Simulation summary

compound	space group	case	theory	remark	result
gas-phase reaction Zr(NMe2)4 → Zr(NMe2)3 + NMe2	-	-	a collision-limit estimate on r2SCAN-D4//PBE0-D3(BJ)	not checked against measurements	maximum possible log10 k∞ at 200 °C, k∞ in s⁻¹ -18.0; maximum possible log10 k∞ at 300 °C, k∞ in s⁻¹ -11.5; maximum possible log10 k∞ at 400 °C, k∞ in s⁻¹ -6.9
ClF3 adsorbed on amorphous SiO2 with 4.1 Si-CH3 per nm²	-	coverage 0.69 per nm², intact	r2SCAN+rVV10	not checked against measurements; one small patch, and a learned potential made the glass; at best metastable, as a reacted form is lower in r2SCAN+rVV10	ΔE$_{ads}$ (negative means binding) -0.52 eV
gas-phase reaction Te(CF3)Cl → TeCl + CF3	-	-	ωB97M(2)//PBE0-D3(BJ)	spin-orbit coupling is treated only roughly	bond dissociation enthalpy at 298 K 204.8 kJ/mol
one lithium atom on an unsupported 1H-MoS$_2$ monolayer with two neighbouring sulfur vacancies on the upper side	-	at the transition state for passing through	r2SCAN+rVV10	-	sheet deformation energy 4.57 eV
wurtzite GaN with Be on 25% of the cation sites and Sn on 25% of the cation sites	-	stress-free, one quasi-random Ga24Be12Sn12N48 cell	r2SCAN+rVV10	not checked against measurements	ε$_⊥$^S (static, E ⊥ c) 11.62; static k value along c at fixed strain 12.79
reaction Ni(iPr-amd)2(g) + 4 SiH3Cl(g) → NiSi2(s) + 2 CH3CH(CH3)NCCH2(g) + 2 SiCl2(g) + 2 CH3CN(g) + C2H2(g) + 10 H2(g)	-	iPr-amd: N,N'-diisopropylacetamidinate	ωB97M-V with measured sublimation enthalpies and rev-vdW-DF2's formation energy of the solid	this method missed its lab check	reaction enthalpy at 298 K 8.95 eV
a-HfO$_2$ slab with 6.7 surface OH per nm²	-	reaction O-H* + Hf(NEtMe)4 → O-Hf(NEtMe)3* + HNEtMe (Hf(NEtMe)4 = tetrakis(ethylmethylamido)hafnium) at a full inhibitor layer of (dimethylamino)trimethylsilane (bound by SiMe3(NMe2) + H* → SiC3H9* + C2H7N; 2.5 per nm²), 1.19 nm² cell, gas at 10 Pa	transition-state theory on optB88-vdW//r2SCAN+rVV10	not checked against measurements; a surface atom is drawn up, over an unknown barrier; one patch of a glass that a learned potential made; other bonds change too; with estimated vibrations	E$_a$,des of the gaseous product at 250 °C (Arrhenius) 1.07 eV; decadic logarithm of the rate constant for release of the gaseous product from the surface in s⁻¹ at 250 °C 6.2
adsorbed Sc(CH$_3$NCH$_2$) on Al/Sc-terminated Al$_3$Sc(111)	-	-	rev-vdW-DF2	-	minimum adsorbate–surface Sc–Al distance 2.70 Å; shortest bond between an Sc atom of the adsorbate and an Sc atom of the surface 3.22 Å; minimum adsorbate–surface C–Al distance 2.21 Å; minimum adsorbate–surface C–Sc distance 2.51 Å; minimum adsorbate–surface N–Sc distance 2.23 Å; d$_{max}$(C-H) within the adsorbate 1.11 Å
Si$_{0.5}$Ge$_{0.5}$(100) surface with OH on the Si atom and H on the Ge atom of every dimer, on alternating sides of the dimer row	-	etch step (*Ge)(*GeH)(*Si)Si(OH) + HF(g) → (*Ge)(*GeH)(*Si)SiF + H2O(g) (HF replacing OH), at the Si that starts bonded to O at 1.66, Si at 2.36, Ge at 2.40 and Ge at 2.47 Å, whose 1.66 Å bond breaks, 1.22 nm² cell	rev-vdW-DF2//r2SCAN+rVV10	not checked against measurements; one random arrangement of the alloy	energy of adsorption before reaction (negative = favourable) -0.67 eV; E$_{rxn}$ (non-interacting products minus non-interacting reactants) -0.38 eV; adsorbed product complex energy with respect to the isolated reactants -0.67 eV; desorption energy of the gas-phase product 0.29 eV
wurtzite Al$_{0.67}$Sc$_{0.33}$N with substitutional Zn (2.08% of cations) and substitutional O (2.08% of anions)	-	stress-free, one quasi-random Al31Sc16ZnN47O cell	DFT-LDA	not checked against measurements	unit-cell parameter a 3.252 Å; unit-cell edge c 4.896 Å
the reaction SiHF3* → SiF3* + H* on Si-terminated C49-TiSi2(021) (axes a < c < b)	-	-	harmonic transition-state theory on rev-vdW-DF2	this method missed its lab check on barriers; the saddle is mainly another motion than the bond's breaking	log10 of the forward rate coefficient in s⁻¹ at 200 °C 9.4; log10 of the forward rate coefficient in s⁻¹ at 300 °C 9.7; log10 of the forward rate coefficient in s⁻¹ at 400 °C 10.0; log10 of the reverse reaction rate per site in s⁻¹ at unit coverages and 300 °C 3.7; log10 of the reaction probability per incident gas molecule at 300 °C -3.8
Σ3 (111)[1$\bar{1}$0] symmetric tilt grain boundary of CsCl-structured NiAl with substitutional Mn on Al sites	-	3.52 solute atoms per nm²	LDA + Landauer transport	the same calculation in r2SCAN missed its lab check on pure metals' clean boundaries; what a magnetic solute adds depends strongly on the functional; may not be converged	spin-up specific resistance 1.45 fΩ m²; spin-down RA product 2.82 fΩ m²
AlN	P63mc	Si on Al's site at the threading screw (c-type) dislocation, Burgers vector [0001], line along [0001], lowest core structure found, one defect per 10.0 Å of line	DFT (r2SCAN)	not checked against measurements	+1/-1 charge-state transition energy at the dislocation core, referenced to the bulk valence band edge 2.73 eV
In-Ga-Zn oxide (amorphous, 4:1:1 metal atomic ratio)	-	O atom (bonded to 4 In; 2.72 Å from the defect) at an O vacancy holding one H (charge -1; as H on metal; the missing O was bonded to 3 In and 1 Zn; nearest metals Zn at 1.6 Å, In at 2.1 Å, In at 2.2 Å, In at 3.6 Å and In at 3.7 Å)	DFT (r2SCAN)	such values missed their lab check; a learned potential made the glass; it may ionize in a larger cell; metals trap two of the electrons, and in HSE06 such forms are almost never as stable as charge +1; includes a lasting rearrangement of the glass	electric quadrupole coupling constant C_Q of the O-17 nucleus 1.79 MHz; quadrupole asymmetry parameter η 0.48
fluorinated wurtzite ZnO(10-10), with 11.9 F per nm²	-	band of the Zn-F stretch of F bonded to two Zn (mixed with the antisymmetric Zn-F stretch of F bonded to two Zn; antisymmetric Zn-F stretch of F bonded to three Zn; one mode per cell), 1.3 nm² cell	r2SCAN+rVV10	such values missed their lab check in r2SCAN+rVV10	harmonic vibrational frequency 408 cm-1
amorphous InGaZnO4 (cooled at 270 K/ps)	-	O atom (bonded to 2 In and 1 Ga; 3.79 Å from the defect) at interstitial H (charge -1; as a hydroxyl; nearest metals Zn at 2.6 Å, In at 2.7 Å, In at 2.7 Å, In at 2.7 Å and In at 2.9 Å)	DFT (r2SCAN)	not checked against measurements; a learned potential made the glass; it may ionize in a larger cell; metals trap two of the electrons, and in HSE06 such forms are almost never as stable as charge +1; without the cell's charged background, about 0.2 eV higher per unit of positive charge; with the core hole its sign may differ	O 1s XPS binding energy shift (initial-state approximation) referenced to the mean of all O sites in the defect-free film -0.73 eV; O 1s binding energy shift without final-state effects, relative to the same atom in the absence of the defect 0.08 eV
H-covered Si(001)-2×1	-	cell's unreacted Si-H bonds (14, held in place) around the step BH3(g) + H* → BH2* + H2(g) (at a surface Ge atom next to Si), 2.4 nm² cell	PBEsol Born charges	not checked against measurements; rough, from few k-points	pre-reaction IR intensity summed over their stretching modes, with the field perpendicular to the surface 187 km/mol
4H-SiC	P6$_3$mc	P atom occupying a Si lattice site next to N in an interstitial position (P$_\text{Si}$–N$_\text{i}$), 4H polytype, charge +1, spin 1/2, on the quasi-cubic site of Si, about C1 symmetry, nucleus: P with 4 C at 1.73 to 1.82 Å, part of the defect, 1.73 Å from the atom with the most spin	r2SCAN on HSE06 geometries	-	net spin within the atom's Voronoi cell 0.009 electrons
clean Ru(0001)	-	reaction Hf(NEtMe)4 → Hf(NEtMe)3* + NEtMe* (Hf(NEtMe)4 = tetrakis(ethylmethylamido)hafnium) at a full inhibitor layer of butylphosphonic acid (bound by BuPO3H2 → PC4H10O3* + ½ H2; 5.7 per nm²), 1.57 nm² cell, gas at 10 Pa	transition-state theory on optB88-vdW//r2SCAN+rVV10	not checked against measurements; a surface atom is drawn up, over an unknown barrier; from a constrained structure, not a true saddle; the reference layer relaxed to a lower form; the top may be a constrained point on the way into the layer; with estimated vibrations	log10 of the forward rate constant from the adsorbed state (s⁻¹) at 250 °C -55.7
N dangling bond (back-bonded to two Si atoms) with added H near the Si$_3$N$_4$/Si(001) interface	-	3.1 Å into the amorphous Si3N4 from interface 1	hybrid DFT (HSE06)	one site in one model; a lower structure may be missing; not checked against measurements	passivation energy E$_{pass}$ vs. molecular H$_2$ (E$_F$ = E$_v$ + E$_g$/2 of Si, exothermic if negative) -1.78 eV
amorphous In$_2$O$_3$ (a-In$_2$O$_3$)	-	O atom (bonded to 4 In; 3.25 Å from the defect) at an O vacancy holding one H (charge +1; as H on metal; the missing O was bonded to 3 In; nearest metals In at 2.2 Å, In at 2.2 Å, In at 2.3 Å, In at 3.8 Å and In at 3.8 Å)	LAK on r2SCAN geometries	such values missed their lab check; a learned potential made the glass	electric quadrupole coupling constant C_Q of the O-17 nucleus 3.15 MHz
electron ionization of gaseous C$_2$H$_3$F with neutral loss of CHF to leave CH$_2$⁺ and 2 free electrons	-	parent molecule: fluoroethylene	PBE0-D3(BJ)//ωB97X-D3(BJ)	-	E$_{th}$ (thermochemical, 0 K) 17.51 eV
a-Al$_2$O$_3$ slab with 7.2 surface OH per nm²	-	reaction butanal → butanal* (bound by its C and its O), 1.11 nm² cell	rev-vdW-DF2//r2SCAN+rVV10	not checked against measurements; one patch of a glass that a learned potential made; the product is barely a minimum; the slab has a lower form	reaction energy to the adsorbed products, relative to the separated reactants -0.50 eV
monoclinic ZrO$_2$($\bar{1}$11), hydroxylated (4.5 bridging OH per nm²)	-	reaction O-H* + Ru(EtCp)2 → O-Ru(EtCp)* + EtCpH (Ru(EtCp)2 = bis(ethylcyclopentadienyl)ruthenium) at a full inhibitor layer of (dimethylamino)trimethylsilane (bound by SiMe3(NMe2) + H* → SiC3H9* + C2H7N; 3.0 per nm²), less one molecule per cell,, 1.33 nm² cell, gas at 10 Pa	transition-state theory on ωB97M-V//r2SCAN+rVV10	not checked against measurements; with estimated vibrations	log10(r$_{net}$ / s⁻¹) per site at 150 °C, competing reactions neglected -31.2; log10(r$_{net}$ / s⁻¹) per site at 250 °C, competing reactions neglected -25.4; log10(r$_{net}$ / s⁻¹) per site at 350 °C, competing reactions neglected -21.6